compound	case	functional	remark	result
α-cristobalite SiO2(101) surface with a single-silanol density of 4.9 nm⁻²	reaction O-Sb(OEt)2* + H → O-Sb(OEt)(OCHMe)* + H2 (hydrogen abstraction by a radical; following O-H* + Sb(OEt)3 → O-Sb(OEt)2* + EtOH; the grafted Sb is bonded to one O of the surface), in-plane supercell area 1.63 nm²	RPBE//r²SCAN+rVV10	not checked against measurements	activation barrier (from the adsorbed state) -0.02 eV; transition-state energy (relative to the separated reactants) 0.05 eV; reverse barrier (from the adsorbed products) 0.60 eV; overall barrier (largest rise from any state to a later one, desorption included) 0.07 eV
clean rutile SnO2(110) surface	ligand transfer O* + PF5 → O-PF4* + F*, which hands F to a top Sn atom (originally bonded to 5 O), 1.29 nm² slab cell	HSE06-D3(BJ)//r²SCAN+rVV10	not checked against measurements; sensitive to the slab's thickness; the saddle may be that of another motion	activation barrier (from the adsorbed state) 0.01 eV; transition-state energy (relative to the separated reactants) -1.69 eV; reverse barrier 0.08 eV; overall barrier (largest rise from any state to a later one) 0.01 eV
fluorinated m-ZrO2(-111) with 18.0 F/nm²	ligand transfer F* + TiCl4 → Cl* + TiFCl3, which hands Cl to a top Zr atom (originally bonded to 5 F and 3 O; already with 1 Cl in place of as many F), 1.33 nm² slab cell	rev-vdW-DF2//r²SCAN+rVV10	r2SCAN+rVV10 missed its lab check on barriers; the saddle may be that of another motion; the starting surface has a lower form; the surface is metastable, as it has a lower form	activation barrier (from the adsorbed state) 0.46 eV; transition-state energy (relative to the separated reactants) 0.08 eV; reverse barrier (from an intermediate) 0.14 eV
clean Ge(111)-2x2, adatom model	reaction NH3(g) → NH2* + H* (dissociative adsorption; NH2 goes to the Ge adatom and H to the Ge rest atom) at an adatom and the nearest rest atom (bare Ge and bare Ge), in-plane supercell area 1.66 nm²	r²SCAN+rVV10	this method missed its lab check on barriers	activation barrier (from the adsorbed state) 0.81 eV; transition-state energy (relative to the separated reactants) 0.36 eV; reverse barrier 0.88 eV
MgF2(110)	ligand transfer F* + B(CH3)3 → CH3* + BF(CH3)2, which hands CH3 to a top Mg atom (originally bonded to 5 F), 1.58 nm² slab cell	HSE06-D3(BJ)//r²SCAN+rVV10	r2SCAN+rVV10 missed its lab check on barriers; a lower path may exist	activation barrier (from the adsorbed state) 2.27 eV; transition-state energy (relative to the separated reactants) 1.47 eV; reverse barrier (from the adsorbed products) 0.22 eV
β-Si3N4(0001) with 6.0 NH2 and 6.0 NH per nm²	reaction N-WCl4* + NH3 + NH3 → N-WCl3(NH2)* + NH3·HCl (co-reactant's ligand exchange; following N-H* + WCl5 → N-WCl4* + HCl; the grafted W is bonded to one N of the surface; one surface proton has also moved), 1.50 nm² cell	r²SCAN+rVV10	this method missed its lab check on barriers	activation barrier (from the adsorbed state) 1.12 eV; transition-state energy (relative to the separated reactants) -0.26 eV; reverse barrier (from an intermediate) 0.58 eV
chlorinated α-Al2O3(0001) with 5.1 terminal Cl and 5.1 bridging OH per nm²	reaction O-H* + Si2Cl6 → O-Si(SiCl3)Cl2* + HCl (first ligand exchange; SiCl3 = trichlorosilyl), A_cell = 1.37 nm²	rev-vdW-DF2//r²SCAN+rVV10	r2SCAN+rVV10 missed its lab check on barriers	activation barrier (from the adsorbed state) 2.78 eV; transition-state energy (relative to the separated reactants) 2.50 eV; reverse barrier (from the adsorbed products) 0.67 eV; overall barrier (largest rise from any state to a later one, desorption included) 2.78 eV
Si0.5Ge0.5(100), with OH on each dimer's Si and H on its Ge, on alternate sides of the row	etch step (*Ge)2(*GeH)Si(OH) + HF(g) → (*Ge)2SiF(OH) + *GeH2 (HF breaking the Si-Ge dimer bond), at the Si that starts bonded to O at 1.66, Ge at 2.39, Ge at 2.39 and Ge at 2.46 Å, whose 2.46 Å bond breaks, 1.22 nm² cell	rev-vdW-DF2//r²SCAN+rVV10	r2SCAN+rVV10 missed its lab check on barriers; one random arrangement of the alloy	activation barrier (from the adsorbed state) 1.50 eV; transition-state energy (relative to the separated reactants) 0.87 eV; reverse barrier 2.15 eV